{"formula": "Cu", "sg": "Fm-3m", "case": "cleavage through a sheet of Si on Cu sites in the (100) plane, 3.92 Si per nm² or 1 per 4 primitive cells of the plane, neutral cell, cut between atomic planes 1.79 Å apart", "xc": "r2SCAN+rVV10 on r2SCAN geometries", "remark": "not checked against measurements", "relaxed work of separation W_sep (both surfaces combined) [J/m²]": 3.86}
{"formula": "PbSe (lead monoselenide)", "sg": "Fm-3m, No. 225", "case": "brittle cleavage parallel to the (111) crystallographic plane, cleaved between atomic layers 1.78 Å apart, one surface Se-terminated and the other Pb-terminated", "xc": "HSE06 on r2SCAN geometries", "remark": "not checked against measurements; may depend on the slab's thickness", "relaxed W_sep (1×1 cell, total for the two surfaces) [J/m²]": 1.865}
{"formula": "BeCu", "sg": "Pm-3m, No. 221", "case": "brittle cleavage parallel to the (100) crystallographic plane, cleaved between atomic layers 1.34 Å apart, one surface Cu-terminated and the other Be-terminated", "xc": "DFT (r2SCAN)", "remark": "not checked against measurements", "relaxed W_sep (1×1 cell, total for the two surfaces) [J/m²]": 4.16, "ideal work of separation W_sep to create two unrelaxed surfaces [J/m²]": 4.35, "peak tensile stress in unrelaxed cleavage [GPa]": 25.7, "separation δ at maximum traction [Å]": 0.71, "rigid W_sep per broken bond [eV]": 0.32}
{"formula": "SiO2 (silicon(IV) oxide)", "sg": "P3_121, No. 152", "case": "brittle cleavage parallel to the (10-10) crystallographic plane, α-quartz structure, a corrugated cut whose sides interlock by 1.15 Å, with O outermost on both sides, reconstructed in a cell of 7.31 × 7.31 Å at 96°", "xc": "DFT (r2SCAN)", "remark": "not checked against measurements; the slab may have begun to change phase, so it may depend on the thickness; may depend on the slab's thickness", "ideal work of separation to form two relaxed surfaces in the most favorable configuration found with r2SCAN [J/m²]": 1.882}
{"formula": "Rh", "sg": "Fm-3m", "case": "cleavage through a sheet of Ti on Rh sites in the (111) plane, 4.0 Ti per nm² or 1 per 4 primitive cells of the plane, neutral cell, cut between atomic planes 2.19 Å apart", "xc": "PBEsol on rescaled r2SCAN geometries", "remark": "not checked against measurements; may be of another magnetic state", "relaxed work of separation W_sep (both surfaces combined) [J/m²]": 5.08}
{"formula": "Co (cobalt metal)", "sg": "P6_3/mmc, No. 194", "case": "(0001) cleavage through a layer of substitutional Au on Co sites, gold sheet concentration 4.78/nm², equivalent to 1 in every 4 primitive planar cells, neutral supercell, split at an interlayer distance of 1.98 Å", "xc": "r2SCAN on rescaled PBEsol geometries", "remark": "not checked against measurements", "relaxed work of separation W_sep (both surfaces combined) [J/m²]": 3.43}
{"formula": "Ru", "sg": "P63/mmc", "case": "cleavage through a sheet of Hf on Ru sites in the (0001) plane, 3.95 Hf per nm² or 1 per 4 primitive cells of the plane, neutral cell, cut between atomic planes 2.13 Å apart", "xc": "r2SCAN+rVV10 on r2SCAN geometries", "remark": "not checked against measurements", "relaxed work of separation W_sep (both surfaces combined) [J/m²]": 6.08}
{"formula": "MoTe2 (molybdenum(IV) telluride)", "sg": "P6_3/mmc, No. 194", "case": "brittle cleavage parallel to the (0001) crystallographic plane, 2H phase, cleaved between atomic planes 3.52 Å apart, both surfaces Te-terminated", "xc": "r2SCAN+rVV10", "remark": "not checked against measurements", "relaxed W_sep (1×1 cell, total for the two surfaces) [J/m²]": 0.375, "ideal work of separation W_sep to create two unrelaxed surfaces [J/m²]": 0.375, "peak tensile stress in unrelaxed cleavage [GPa]": 1.60, "separation δ at maximum traction [Å]": 0.74}
{"formula": "TiSi2 (titanium disilicide)", "sg": "Cmcm, No. 63", "case": "brittle cleavage parallel to the (110) crystallographic plane, C49 phase in the a < c < b setting, cut between layers 0.70 Å apart, Ti termination on both surfaces", "xc": "r2SCAN+rVV10 on r2SCAN geometries", "remark": "not checked against measurements; r2SCAN probably overstates the clean faces' magnetism", "relaxed W_sep (1×1 cell, total for the two surfaces) [J/m²]": 4.38, "ideal work of separation W_sep to create two unrelaxed surfaces [J/m²]": 4.80, "maximum traction under rigid separation (estimated at the r2SCAN peak-traction opening) [GPa]": 29.8}
{"formula": "Sc (scandium)", "sg": "P6_3/mmc, No. 194", "case": "brittle cleavage parallel to the (10-10) crystallographic plane, interlayer spacing 1.92 Å at the cleavage plane", "xc": "RPBE on rescaled r2SCAN geometries", "remark": "not checked against measurements", "relaxed W_sep (1×1 cell, total for the two surfaces) [J/m²]": 2.22, "ideal work of separation W_sep to create two unrelaxed surfaces [J/m²]": 2.31, "maximum traction under rigid separation (estimated at the r2SCAN peak-traction opening) [GPa]": 10.4}
{"formula": "SnO (tin(II) oxide)", "sg": "P4/nmm, No. 129", "case": "brittle cleavage parallel to the (001) crystallographic plane, litharge-type (tetragonal PbO) lattice, symmetric Sn termination, cut across an interplanar spacing of 2.48 Å", "xc": "r2SCAN+rVV10", "remark": "not checked against measurements", "relaxed W_sep (1×1 cell, total for the two surfaces) [J/m²]": 0.517, "ideal work of separation W_sep to create two unrelaxed surfaces [J/m²]": 0.521, "peak tensile stress in unrelaxed cleavage [GPa]": 2.13, "separation δ at maximum traction [Å]": 0.8}
{"formula": "HfC (hafnium(IV) carbide)", "sg": "Fm-3m, No. 225", "case": "brittle cleavage parallel to the (111) crystallographic plane, cleaved between atomic layers 1.34 Å apart, one surface Hf-terminated and the other C-terminated", "xc": "RPBE on rescaled r2SCAN geometries", "remark": "not checked against measurements; may be of another magnetic state; may depend on the slab's thickness", "relaxed W_sep (1×1 cell, total for the two surfaces) [J/m²]": 9.29}
{"formula": "CoSi (cobalt monosilicide)", "sg": "P2_13, No. 198", "case": "brittle cleavage parallel to the (100) crystallographic plane, B20 structure, interplanar spacing at the cut 1.28 Å, mixed Co/Si termination on each face", "xc": "DFT (r2SCAN)", "remark": "not checked against measurements; r2SCAN probably overstates the clean faces' magnetism", "relaxed W_sep (1×1 cell, total for the two surfaces) [J/m²]": 4.05, "ideal work of separation W_sep to create two unrelaxed surfaces [J/m²]": 4.33, "peak tensile stress in unrelaxed cleavage [GPa]": 35.1, "separation δ at maximum traction [Å]": 0.49, "rigid W_sep per broken bond [eV]": 0.37}
{"formula": "AlN (aluminium nitride)", "sg": "F-43m, No. 216", "case": "brittle cleavage parallel to the (111) crystallographic plane, cleaved along a stepped path, lateral cell parameters 6.18 Å, 6.18 Å and 60°", "xc": "DFT (r2SCAN)", "remark": "not checked against measurements; may depend on the slab's thickness", "ideal work of separation to form two relaxed surfaces in the most favorable configuration found with r2SCAN [J/m²]": 6.04}
{"formula": "Ir (iridium)", "sg": "Fm-3m, No. 225", "case": "(111) cleavage through a layer of substitutional Zn on Ir sites, zinc sheet concentration 3.91/nm², equivalent to 1 in every 4 primitive planar cells, neutral supercell, split at an interlayer distance of 2.22 Å", "xc": "DFT (r2SCAN)", "remark": "not checked against measurements", "relaxed work of separation W_sep (both surfaces combined) [J/m²]": 4.88}
{"formula": "TiSi", "sg": "Pnma", "case": "cleavage on the (100) plane, FeB-type structure, axes b < c < a, cut between atomic planes 0.96 Å apart, with Ti outermost on both sides", "xc": "DFT (r2SCAN)", "remark": "not checked against measurements; r2SCAN probably overstates the clean faces' magnetism", "relaxed W_sep (1×1 cell, total for the two surfaces) [J/m²]": 4.96, "ideal work of separation W_sep to create two unrelaxed surfaces [J/m²]": 5.43, "peak tensile stress in unrelaxed cleavage [GPa]": 31.2, "separation δ at maximum traction [Å]": 0.66, "rigid W_sep per broken bond [eV]": 1.02}